formula	case	functional	remark	energy relative to AbC AccA stacking [meV per unit cell]	vertical distance between the nearest atomic planes of adjacent layers [Å]	electrostatic potential of the top vacuum region relative to the bottom one [mV]
bilayer of GaSe-type GaInS2 (S-In-Ga-S from the bottom) on PtSe2 in AbC CbbC stacking	stacking written from the bottom layer up, anion sites capitalized, lattice mismatch fully accommodated by strain	DFT-LDA	not checked against measurements	80.09	3.638	359.5